Calculated properties

compound	symmetry	functional	result
YAc₂O₄(N₃)	Cmmm, no. 65	r²SCANh	calculated band gap 3.75 eV
ordered MnSe₀.₄S₀.₆	C2, no. 5	HSE	calculated band gap 3.25 eV
tetragonal rubidium hexaiodotellurate	P4/mnc, no. 128	r²SCAN+rVV10	density 4.59 g/cm³; energy above competing phases -57 meV/atom; cohesive energy 2.32 eV/atom
Gd2InGe2	P4/mbm	the free ion's multiplets	free f ion's effective moment at 300 K 7.9 μB